RbKCl2F2 in Cmcm by DD-r²SCANH+SOC → theoretical band gap 6.84 eV